Simulation summary

- BeZn7Te8 [Amm2, orthorhombic], substitutional Hg on the Zn site (Hg_Zn) (site 1 of 4), substitution level 1/14: PET-MAD-S 1.6 (machine-learned potential) substitution energy E_sub 0.88 eV
- full-Heusler ScPd2Sn, substitutional Ti on the Sc site (Ti_Sc), substitution level 1/8: TM (remark: doubtful: it includes the strain energy of another functional's geometry) substitution energy E_sub 0.91 eV
- PtPd3Te8 [P-3m1, trigonal], substitutional In on the Pd site (In_Pd) (site 2 of 2), substitution level 1/9: vdW-DF2 (remark: doubtful: it includes the strain energy of another functional's geometry) substitution energy E_sub 0.34 eV
- MnNiSTe [R3m, rhombohedral], 2D sheet, layer count 1: DFT-LDA (remark: doubtful: it includes the strain energy of another functional's geometry) E_form -0.17 eV atom⁻¹
- cubic Laves phase PuIr2, neutral missing Pu atom (v_Pu), 24 atoms/cell: GGA-PBEsol average DOS within approximately ±0.4 eV of the Fermi level 2.058 states/eV per atom, spin polarization near the Fermi level 73.30 %, net spin magnetic moment per cell 31.67 Bohr magnetons, highest spin magnetic moment among all atomic sites 4.684 Bohr magnetons
- LaRu2Ga2B [P4/mmm, tetragonal], substitutional Cd on the Ga site (Cd_Ga), substitution level 1/8: TM (remark: doubtful: it includes the strain energy of another functional's geometry) substitution energy E_sub 1.38 eV
- Ga2AlB5N8 [Pm, monoclinic], neutral Li in an interstitial position (Li_i), 32 atoms/cell: r2SCAN+D3(BJ)-ATM net spin magnetic moment per cell 1 Bohr magnetons, highest spin magnetic moment among all atomic sites 0.066 Bohr magnetons
- CsFeGaF6 [P312, trigonal], (11-20) surface plane, 8.1-Å-thick slab: DFT-LDA net magnetization 0.44 μB per atom